Crystal  Symmetry  Case  Method  Result
Al2CuSe3I  #8  pressure: 2 GPa  PBEsol  calculated minimum direct band gap 1.262 eV
intermetallic Ru2Ni  #164  -  TM  density of states within about 0.2 eV of the Fermi energy 1.423 states/eV per atom; mean Fermi velocity ⟨v_F⟩ 3.562 10⁵ m/s
2H-TaS2  -  +3% [1-100] uniaxial strain, lateral dimensions fixed  r2SCAN+D3(BJ)  calculated bandgap 0.00 eV
yttrium silver selenide (YAgSe2)  #156  -  HSE06  calculated bandgap 2.66 eV